Calculated properties

Ti2Pt2In [P4/mbm] by HSE06 → theoretical bandgap 0.00 eV
MgBe₂P₂ [P-3m1], (11-20)-oriented surface, film thickness 7.3 Å by WC → theoretical bandgap 1.54 eV
KCaSbI₆ [P312] by HSEsol → theoretical bandgap 3.21 eV
Cs₂PaF₇ [C2/c], (001)-oriented surface, film thickness 7.0 Å by HSE06 → theoretical bandgap 6.71 eV
V3W [Fm-3m], (110) surface, 8.5 Å film by HISS → theoretical bandgap 0.00 eV
La8Ag2Al [C2/m] by r2SCAN+SOC → theoretical bandgap 0.00 eV
Ge₂Si₅ [C2/m], (001)-oriented surface, d_slab = 17.6 Å, hydrogen termination by HISS → theoretical bandgap 1.62 eV
CaPb2Br6 [C2/m] by GW (G₀W₀@r2SCAN) → theoretical bandgap 4.58 eV
Ag₂GaBO₄ [I-4] by HSE03 → theoretical bandgap 1.82 eV
MgHg₂Te₃ [Cmc2₁] by r2SCAN+SOC → theoretical bandgap 0.48 eV
Mg₂HgZnSe₄ [I-42m], (100)-oriented surface, film thickness 5.9 Å by HSEsol → theoretical bandgap 1.46 eV
Ti2Si [I4/mcm], (100) surface, 6.1 Å film by HSE12s → theoretical bandgap 0.00 eV
Zr₄Al [I4/m], (110)-oriented surface, film thickness 9.9 Å by PBEsol → theoretical bandgap 0.00 eV
TaSiGe₂ [P-4m2] by vdW-DF → theoretical bandgap 0.00 eV
CoPbO₆At [P312], (11-20)-oriented surface, film thickness 5.2 Å by HSE06 → theoretical bandgap 1.07 eV
V₂Mo₁₃ [P-1], (010)-oriented surface, film thickness 12.7 Å by HSE06 → theoretical bandgap 0.00 eV